[r2SCAN] monoclinic NaBH3 [C2/m], metal: Na: cathodic limit vs. Na = 0.10 V, specific capacity for the first step of reduction by sodium = 849 mAh/g, Vox vs. Na = 0.10 V, gravimetric capacity from sodium released in the initial oxidation step = 202 mAh/g
[r2SCAN] orthorhombic NaMgAlF6 [Imma], metal: Na: cathodic limit vs. Na = 1.06 V, specific capacity for the first step of reduction by sodium = 85 mAh/g, Vox vs. Na = 6.22 V, gravimetric capacity from sodium released in the initial oxidation step = 142 mAh/g